According to DFT-r2SCAN, a single Cl-for-O substitution in an amorphous InGaZnO₄ model obtained by cooling at 270 K ps⁻¹ (on a fourfold-coordinated O site with Zn (1.87, 1.98 Å) and In (2.08, 2.22 Å) neighbors in the defect-free host) (remark: a learned potential made the glass; not checked against measurements; one site in one model; includes a lasting rearrangement of the glass) has a transition level below conduction band (+1/-1) of -0.43 eV. At the DFT-r2SCAN level, F on O's site in amorphous In-Ga-Zn oxide (In:Ga:Zn = 2:1:3) (at an O site originally bonded to Ga at 1.87 Å, Zn at 1.97 Å, Zn at 2.02 Å, Zn at 2.20 Å) (remark: a learned potential made the glass; not checked against measurements; one site in one model; in a larger cell the conduction band may take its electrons; includes a lasting rearrangement of the glass) shows a transition level below conduction band (+1/-1) of -0.92 eV. At the HSE06 (relaxed in HSE06) level, N on O's site in amorphous In-Zn oxide (In:Zn = 2:1) (at an O site originally bonded to In at 2.05 Å, In at 2.10 Å, In at 2.20 Å, In at 2.34 Å) (remark: a learned potential made the glass; not checked against measurements, and a related check on crystals missed; one site in one model) shows a transition level below conduction band (+1/0) of -0.45 eV, a transition level below conduction band (0/-1) of -0.06 eV, a transition level above valence band (+1/-1) of 2.25 eV, a transition level above valence band (+1/0) of 2.45 eV and a transition level above valence band (0/-1) of 2.05 eV. According to HSE06 (relaxed in HSE06), an interstitial O2 molecule in amorphous In-Ga oxide (In:Ga = 1:5) (at a site beside a void where it rests at charge 0 as a triplet O2 molecule, with O bonded to no metal, and O bonded to no metal) (remark: a learned potential made the glass; not checked against measurements, and a related check on crystals missed; one site in one model) has a transition level below conduction band (0/-2) of 0.75 eV, a transition level below conduction band (0/-1) of 0.90 eV and a transition level below conduction band (-1/-2) of 0.61 eV. According to DD-PBE0, an interstitial O2 molecule in amorphous In-Ga-Zn oxide (In:Ga:Zn = 5:1:3) (at a site beside a void where it rests at charge 0 as a triplet O2 molecule, with O bonded to no metal, and O bonded to no metal) (remark: a learned potential made the glass; not checked against measurements, and a related check on crystals missed; one site in one model) has a transition level below conduction band (0/-1) of 0.73 eV. At the HSE06 (relaxed in HSE06) level, N on O's site in amorphous In-Zn oxide (In:Zn = 5:1) (at an O site originally bonded to Zn at 1.93 Å, In at 2.10 Å, In at 2.14 Å) (remark: a learned potential made the glass; not checked against measurements, and a related check on crystals missed; one site in one model) shows a transition level below conduction band (+1/0) of -0.26 eV, a transition level below conduction band (0/-1) of 0.00 eV, a transition level above valence band (+1/-1) of 2.13 eV, a transition level above valence band (+1/0) of 2.25 eV and a transition level above valence band (0/-1) of 2.00 eV. At the DFT-HSE06 level, F_O in amorphous In-Ga-Zn-O (In:Ga:Zn = 3:1:1) (O site, original bond lengths 1.83 Å (Ga), 2.07 Å (In), 2.20 Å (In)) (remark: a learned potential made the glass; not checked against measurements; one site in one model; includes a lasting rearrangement of the glass) shows a transition level below conduction band (+1/-1) of -1.27 eV. According to HISS, oxygen vacancy in 4:1:1 amorphous In-Ga-Zn oxide (In:Ga:Zn cation ratio) (174-atom supercell, sample 3) (remark: a learned potential made the glass; not checked against measurements) has a transition level below conduction band (+2/0, between each charge's most stable site) of 0.00 eV. At the DFT-HSE06 level, F_O in amorphous In-Ga-Zn-O (In:Ga:Zn = 1:1:2) (where the host O had bonds of 1.90, 2.08, 2.09 and 2.25 Å to Ga, Zn, In and Zn, respectively) (remark: a learned potential made the glass; not checked against measurements; one site in one model; the ion has left its site, so it's more like an interstitial near a neutral vacancy; includes a lasting rearrangement of the glass) shows a transition level below conduction band (+1/-1) of -0.23 eV. According to DD-PBE0, N on O's site in amorphous In-Ga-Zn oxide (In:Ga:Zn = 2:1:2) (at an O site originally bonded to Zn at 2.01 Å, In at 2.08 Å, In at 2.19 Å, In at 2.24 Å) (remark: a learned potential made the glass; not checked against measurements, and a related check on crystals missed; one site in one model) has a transition level below conduction band (+1/-1) of 1.02 eV and a transition level above valence band (+1/-1) of 2.20 eV. According to HSE06 (relaxed in HSE06), an interstitial O2 molecule in amorphous In-Ga oxide (In:Ga = 1:1) (mean over sites beside voids) (remark: a learned potential made the glass; not checked against measurements, and a related check on crystals missed) has a transition level below conduction band (0/-2) of 0.62 eV, a transition level below conduction band (0/-1) of 0.70 eV and a transition level below conduction band (-1/-2) of 0.52 eV. At the DFT-r2SCAN level, molecular O₂ at an interstitial site in a-In-Zn-O (In:Zn atomic ratio 1:1) (at a site beside a void where it rests at charge 0 as a triplet O2 molecule, with O bonded to In at 2.60 Å, and O bonded to Zn at 2.29 Å, Zn at 2.40 Å) (remark: a learned potential made the glass; not checked against measurements, and a related check on crystals missed; one site in one model; includes a lasting rearrangement of the glass) shows a transition level below conduction band (0/-1) of 0.40 eV. According to HSE06 (relaxed in HSE06), a substitutional nitrogen impurity (N_O) in an amorphous oxide of Ga and Zn in the atomic ratio 5:1 (O site, originally CN = 3 with r(O–Ga) = 1.80, 1.83 Å and r(O–Zn) = 2.03 Å) (remark: a learned potential made the glass; not checked against measurements, and a related check on crystals missed; one site in one model) has a transition level below conduction band (+1/0) of 1.41 eV, a transition level below conduction band (0/-1) of 1.54 eV, a transition level above valence band (+1/-1) of 2.05 eV, a transition level above valence band (+1/0) of 2.11 eV and a transition level above valence band (0/-1) of 1.99 eV. At the DFT-HSE06 level, self-trapped holes (a peroxide at charge +2) in amorphous In-Ga-Zn oxide (In:Ga:Zn = 3:1:2) (on atoms within a few Å of an O site at the top of the valence band, originally bonded to Zn at 1.93 Å, Zn at 1.95 Å, Zn at 2.12 Å, In at 2.22 Å) (remark: a learned potential made the glass; not checked against measurements, and a related check on crystals missed; one site in one model) shows a transition level below conduction band (+2/0) of 1.35 eV and a transition level above valence band (+2/0) of 0.84 eV. At the DFT-HSE06 level, oxygen interstitial defect in amorphous In-Ga-Zn oxide of metal composition In:Ga:Zn = 3:2:1 (at a site where it rests at charge 0 as a peroxide ion, with O bonded to Ga at 1.94 Å, Ga at 2.00 Å, and O bonded to Zn at 1.97 Å, Zn at 2.35 Å) (remark: a learned potential made the glass; not checked against measurements, and a related check on crystals missed; a single hole may be bound too weakly; one site in one model) shows a transition level below conduction band (0/-1) of 0.69 eV, a transition level below conduction band (-1/-2) of 1.02 eV, a transition level above valence band (0/-1) of 1.84 eV and a transition level above valence band (-1/-2) of 1.51 eV. At the DD-PBE0 level, STHs (O-O peroxide defect, q = +2) in a-In-Ga-O (In/Ga = 2/1) (arithmetic mean over sites at the VB maximum) (remark: a learned potential made the glass; not checked against measurements, and a related check on crystals missed) shows a transition level below conduction band (+2/0) of 1.63 eV and a transition level above valence band (+2/0) of 1.60 eV. According to DFT-r2SCAN, a substitutional nitrogen impurity (N_O) in an amorphous oxide of In and Zn in the atomic ratio 1:3 (at the oxygen position bound to zinc at 1.96, 1.96 and 1.99 Å and to indium at 2.18 Å before defect formation) (remark: a learned potential made the glass; not checked against measurements, and a related check on crystals missed; the RPA puts such levels lower in energy; one site in one model; may include the glass's own relaxation; in a larger cell the conduction band may take its electrons) has a transition level below conduction band (+1/-1) of 0.41 eV. At the HISS level, an O vacancy in amorphous In-Ga-Zn oxide (In:Ga:Zn = 5:1:6) (162-atom sample no. 1) (remark: a learned potential made the glass; not checked against measurements) shows a transition level below conduction band (+2/0, between each charge's most stable site) of -0.31 eV. According to HISS, hydrogen interstitial defect in amorphous In-Ga-Zn oxide of metal composition In:Ga:Zn = 1:3:6 (154-atom supercell, sample 5) (remark: a learned potential made the glass; not checked against measurements) has a transition level below conduction band (+1/-1, between each charge's most stable site, counting only the hydride at -1) of -0.35 eV and a transition level below conduction band (+1/-1, between each charge's most stable site) of -0.35 eV. According to DD-PBE0, oxygen interstitial defect in amorphous In-Ga-Zn oxide of metal composition In:Ga:Zn = 4:2:3 (at a site where it rests at charge 0 as a peroxide ion, with O bonded to Zn at 1.91 Å, Zn at 2.05 Å, and O bonded to In at 2.13 Å, In at 2.28 Å, In at 2.52 Å) (remark: a learned potential made the glass; not checked against measurements, and a related check on crystals missed; a single hole may be bound too weakly; one site in one model) has a transition level below conduction band (0/-1) of -0.16 eV, a transition level below conduction band (-1/-2) of 1.42 eV, a transition level above valence band (0/-1) of 3.10 eV and a transition level above valence band (-1/-2) of 1.53 eV. According to HSE06 (relaxed in HSE06), interstitial O in amorphous In-Ga oxide (In:Ga = 3:1) (at a site where it rests at charge 0 as a peroxide ion, with O bonded to Ga at 1.96 Å, In at 2.20 Å, and O bonded to Ga at 1.88 Å, In at 2.56 Å) (remark: a learned potential made the glass; not checked against measurements, and a related check on crystals missed; the RPA puts such levels lower in energy; one site in one model) has a transition level below conduction band (0/-2) of 0.70 eV. According to HSE06 (relaxed in HSE06), an O vacancy in amorphous In-Zn oxide (In:Zn = 1:2) (mean over sites) (remark: a learned potential made the glass; not checked against measurements; the RPA puts such levels lower in energy; leaves out sites that trap nothing, so probably too deep for the whole film; some of its traps are shallow in r2SCAN, and may ionise in a larger cell) has a transition level below conduction band (+2/0) of -0.22 eV and a transition level below conduction band (+2/0, with both charges kept at one site) of -0.07 eV. According to r2SCAN+rVV10, substitutional Sb on the N site (Sb_N) in freestanding monolayer h-BN (remark: the conduction band edge is a weakly bound state; such values missed their lab check) has a transition level below conduction band (+1/0) of 5.59 eV and a transition level below conduction band (0/-1) of 0.33 eV. At the DFT-r2SCAN level, interstitial H in amorphous Ga-Zn oxide (Ga:Zn = 2:1) (168-atom sample no. 8) (remark: a learned potential made the glass; not checked against measurements; the RPA puts such levels lower in energy) shows a transition level below conduction band (+1/-1, between each charge's most stable site, counting only the hydride at -1) of -0.31 eV and a transition level below conduction band (+1/-1, between each charge's most stable site) of -0.25 eV.